{"compound": "FePdNi3", "space_group": "Cmcm", "method": "GGA-PBEsol", "net magnetization [μB/atom]": 1.0}
{"compound": "EuCuSBr", "space_group": "P4/nmm", "method": "GGA-PBEsol", "net magnetization [μB/atom]": 1.7}
{"compound": "Sc3FeIn", "space_group": "Pm-3m", "system": "on the lattice of La3FeIn", "method": "r2SCAN-L", "net magnetization [μB/atom]": 0.0}
{"compound": "RuIr3Co4", "space_group": "C2/m", "system": "spins parallel", "method": "AM05", "net magnetization [μB/atom]": 0.7}
{"compound": "Ir3Co4", "space_group": "Immm", "system": "at 6 GPa", "method": "r²SCAN", "net magnetization [μB/atom]": 1.4}
{"compound": "RuPd3Ge2Si2", "space_group": "P4mm", "system": "+1.5% biaxial strain in the (001) plane", "method": "BLYP", "net magnetization [μB/atom]": 0.1}
{"compound": "MnBAsO", "space_group": "Pmc21", "system": "at 3 GPa", "method": "HSE", "net magnetization [μB/atom]": 0.0}
{"compound": "MnFe5Al4", "space_group": "P4/mmm", "method": "GGA-PBEsol", "remark": "doubtful", "net magnetization [μB/atom]": 0.2}
{"compound": "Fe6CoPt2Rh", "space_group": "P4mm", "method": "r²SCAN", "net magnetization [μB/atom]": 2.1}
{"compound": "FeIn", "space_group": "P6/mmm", "system": "spins parallel", "method": "r²SCAN", "net magnetization [μB/atom]": 1.2}
{"compound": "TiPt6Ge6", "space_group": "P6/mmm", "method": "WC", "net magnetization [μB/atom]": 0.1}
{"compound": "Y2CoMnO6", "space_group": "R-3", "method": "r2SCAN-L", "net magnetization [μB/atom]": 0.4}
{"compound": "WHf2VO8", "space_group": "P2/m", "system": "on the lattice of WTi2VO8", "method": "GGA-PBEsol", "net magnetization [μB/atom]": 0.1}
{"compound": "Y2CoNi4Si3", "space_group": "P-4m2", "system": "at 4 GPa", "method": "r²SCAN", "net magnetization [μB/atom]": 0.2}
{"compound": "Sr2Co2In", "space_group": "Immm", "system": "spins ferromagnetic", "method": "GGA-PBEsol", "net magnetization [μB/atom]": 0.3}
{"compound": "Sc3Zr3MnSb2", "space_group": "P-62m", "system": "at 3 GPa", "method": "vdW-DF2", "remark": "doubtful: the result may owe much to the strain of another method's geometry", "net magnetization [μB/atom]": 0.0}